Formula	Space group	Case	Theory	Hole mobility μ_h along the most favorable axis, calculated with full matrix elements [cm² V⁻¹ s⁻¹]	Basal-plane μ_p [cm² V⁻¹ s⁻¹]	Hole mobility parallel to the c axis of a uniaxial crystal [cm² V⁻¹ s⁻¹]	Hole mobility weighted by the density-of-states effective mass to the power 3/2 [cm² V⁻¹ s⁻¹]	Hole transport relaxation time τ_h [fs]	Magnitude of the Seebeck coefficient at a hole concentration of 10¹⁸ cm⁻³ in that model [μV K⁻¹]
WSeS (tungsten sulfide selenide)	P63mc	carriers: holes	PBEsol, with HSE06's band energies	820	820	340	310	230	390